Calculated properties

With harmonic transition-state theory on RPBE//rev-vdW-DF2, we obtain for Al(C2H5)3* → Al(C2H5)2* + C2H5* on Cl-precovered (4.4 nm⁻²) Al/Co-terminated CoAl(110) (slab cell with a surface area of 0.91 nm²) (remark: the saddle has no imaginary mode on a rigid slab; the layer rearranges into a higher form than its reference, and a lower one may exist; may be too fast, as any rise to the separated fragments isn't counted) a log10 of the reaction probability per collision from the gas (300 °C, if the layer doesn't block it) of -17.6.
With harmonic transition-state theory on optB88-vdW//rev-vdW-DF2, we obtain for the elementary step HI_ad → H_ad + I_ad on the Ir(111) surface in the presence of 2.9 coadsorbed CH2CHCH2 per nm² (slab cell with a surface area of 1.03 nm²) (remark: the same calculation in rev-vdW-DF2 missed its lab check on clean surfaces' barriers; any barrier to entering the layer is left out; no saddle, as the path falls straight to the products) a log10 of the reaction probability per collision from the gas (300 °C, if the layer doesn't block it) of 0.0.